Computed values

At the LAK on r2SCAN geometries level, an In atom (bonded to 5 O; 3.31 Å from the defect) at two interstitial H from a split H2 (charge 0; as one H on metal and a hydroxyl; the metals nearest to either H are In at 1.9 Å, In at 2.0 Å, In at 2.5 Å, In at 2.6 Å and In at 2.7 Å) in amorphous In-Ga-Zn oxide (In:Ga:Zn = 10:1:1) (remark: such values missed their lab check, which had only other elements; a learned potential made the glass) shows a quadrupole coupling C_Q of ¹¹⁵In of -372 MHz. According to DFT-r2SCAN, heavily doped InGaZnO4 (R3m) in which 1.4×10²¹ vanadium atoms per cm³ replace 11.1% of the zinc atoms (crystal with Ga and Zn in separate layers, periodic array of neutral dopants, at the undoped r2SCAN lattice, no spin-orbit coupling) (remark: not checked against measurements) has a dopant scattering potential for electrons (rms matrix element times cell volume, between states 0.73 Å⁻¹ apart and 1.51 eV from the band edge) of 25 eV Å³. At the transition-state theory on rev-vdW-DF2//r2SCAN+rVV10 level, the etch step F2(g) → F (on a further Ge) + F (on its neighbour Si and the site's own Ge), with the surface's Si-Ge (the named bond) parted (the first reaction of F2 near the Ge-Si back bond of (*Si)2(*SiF)GeF) on Si0.5Ge0.5(100)-(2×1), with one F on each dimer atom (near the site: one Si atom starts bonded to Si at 2.35, Ge at 2.39, Ge at 2.40, Ge at 2.40 Å, 1.22 nm² cell) (remark: r2SCAN+rVV10 missed its lab check on barriers; another bond may react more easily; one random arrangement of the alloy) shows a log10 of the rate of crossing the barrier in s⁻¹ (from the gas at 1 Torr, per free site, 250 °C) of 4.4 and a log10 of the rate of crossing the barrier in s⁻¹ (from the gas at 1 Torr, per free site, 600 °C) of 4.0. At the rev-vdW-DF2 level, Si-terminated PtSi(011) with subsurface interstitial Cl (axes b < a < c, 1.3 Cl atoms/nm², most stable site 2.37 to 4.73 Å deep) (remark: this method missed its lab check on pure metals; metastable, as a structure with a displaced host atom lies lower) shows an absorption energy (Cl taken from gaseous HCl minus ½ H2, negative if exothermic) of 5.02 eV and an energy relative to Cl on the surface of 6.57 eV. At the PBE0-D3(BJ)//ωB97X-D3(BJ) level, the gas-phase insertion MoHCp(CO)3 + SiCl2 → Mo(SiHCl2)Cp(CO)3 (remark: the same calculation in ωB97M-V missed its lab check on transition metals' reaction enthalpies) shows a reaction enthalpy at 298 K of -212.1 kJ/mol. According to HSE06-D3(BJ) on r2SCAN+rVV10 geometries, a PtSSe (Se-Pt-S from the bottom) on ZrS2 bilayer midway between AbC AbC and AbC BcA stacking (sites lettered from the bottom, anions in capitals, strained to a common lattice) (remark: not checked against measurements; sensitive to the layer spacing, which this method didn't relax) has an energy relative to AbC AbC stacking of 44.23 meV per unit cell. According to rev-vdW-DF2, interstitial B in the subsurface of Al/Ru-terminated RuAl(110) (1.3 B atoms/nm², most stable site up to 2.15 Å deep) has a height of B above the clean surface's top atoms of -0.83 Å, a distance from B to the nearest Ru of 2.06 Å, a distance from B to the nearest Al of 2.08 Å and a Bader charge of B of -0.73 e. According to DFT-PBEsol, diffusion of the interstitial C along the Σ7 (321)[-111] symmetric tilt grain boundary in CsCl-type NiAl (remark: not checked against measurements) has a segregation energy from the same defect in bulk NiAl (negative if bound) of -1.76 eV.